Sc2AsTe in P6_3/mmc, neutral vacant Sc site, 32-atom supercell, elemental reference states; LDA (remark: doubtful: it includes the strain energy of another functional's geometry); energy of formation 3.07 eV
Cd2STe in Pmn2_1; r2SCAN+D3(BJ); formation energy from the elements -0.66 eV per atom
Al2InScCu4Se8 in Amm2; r²SCAN; harmonic average of the effective mass of holes over crystal directions 0.396 mₑ; mixing energy relative to Cu2ScAlSe4 and Cu2InAlSe4 in the I-42m structure 0.473 meV per atom
(11-20) HgCd3S2Se2 surface in R3m, 6.3 Å thick; HSE12; calculated energy gap 2.52 eV
SnS in P4/m, Te dopant on a S site (site 1 of 2), substitution level 1/16; rVV10; a-axis lattice constant 10.90 angstrom; lattice constant c 3.966 angstrom; mean distance between the dopant and its 3 nearest neighbours 3.061 angstrom; relative change in volume per atom 1.857 %
Co2NiO4 in I4_1/amd, neutral Co-on-Ni antisite, supercell of 28 atoms; r²SCAN (remark: doubtful: the run may have ended in a false, metastable or unconverged electronic or spin state); DOS within ~0.4 eV of E_F 0.410 states/eV per atom; degree of spin polarisation around E_F -28.54 %; M_tot per cell 23.88 μ_B; largest local magnetic moment (spin contribution) 2.825 μ_B
WNb2Hf2C5 in R3m, P dopant on a C site (next to 6 Hf), substitution level 1/20; PBEsol; DOS within ~0.4 eV of E_F 0.282 states/eV per atom
(001) CuNi4Se8 surface in F-43m, 9.9 Å thick; vdW-DF3-opt2; vacuum work function 5.39 eV
Rb4Au2SbBi in Amm2, neutral Au-on-Sb antisite, supercell of 32 atoms; r²SCAN; average nearest-neighbor outward relaxation at the defect site -0.189 angstrom; maximum host-atom displacement 0.303 angstrom
AlBAs2 in R3m, neutral vacant Al site (site 2 of 2), 72-atom supercell, elemental reference states; PBEsol (remark: doubtful); energy of formation 0.83 eV
Ra2IBr7 in P1; r²SCAN (remark: doubtful); harmonic average of the effective mass of holes over crystal directions 1.622 mₑ
(110) Ni2Nb3 surface in I4/mmm, 9.0 Å thick; MACE-MPA-0 (machine-learned potential); surface energy 2.04 J/m2
TiMo3S2Te6 in Pm, Bi substituting for Mo (next to 2 S and 4 Te), 1 in 6; rVV10; energy of substitution 2.93 eV
TaMg2N3 in C2/m; HSE06; calculated E_g (direct) 2.515 eV; harmonic average of the effective mass of holes over crystal directions 0.488 mₑ
HfTa2Al2 in P4/mbm, (100) surface, 10.7 Å film; r2SCAN+SOC (remark: doubtful: it includes the strain energy of another functional's geometry); surface energy 2.72 J/m2
PtCuAl4 in C2/m, (001) surface, 7.0 Å film; HSE06; calculated energy gap 0.00 eV
AlInSc4N6 in Pm, neutral vacant Sc site (site 1 of 4), 24-atom supercell, elemental reference states; r²SCAN; energy of formation 9.68 eV
In7N6As in P1, O substituting for N (site 3 of 6), 1 in 12; HSE06; energy of substitution -2.28 eV
In3Se4 in R-3m, Ir dopant on an In site (6-fold site), substitution level 1/12; r²SCAN (remark: doubtful: it includes the strain energy of another functional's geometry); energy of substitution 1.30 eV
PbSnCs2Se6 in P1; r²SCAN; harmonic average of the effective mass of holes over crystal directions 1.850 mₑ
La2PtSe in P63/mmc, (11-20) surface, 8.2 Å film; r²SCAN; vacuum work function 2.92 eV
(001) Ni2PtCo2 surface in C2/m, 8.1 Å thick; r²SCAN; calculated energy gap 0.00 eV
Sn2ZrHf2Se10 in P-3m1, neutral Se-on-Sn antisite, 45-atom supercell, elemental reference states; HSE06+D3(BJ) (remark: doubtful: it includes the strain energy of another functional's geometry); energy of formation 2.20 eV
YSc2AlC in P4/mmm, Lu substituting for Y, 1 in 8; AM05 (remark: doubtful: the average over energy may be far from the value at the Fermi level itself, and can even change the other way); DOS within ~0.4 eV of E_F 0.453 states/eV per atom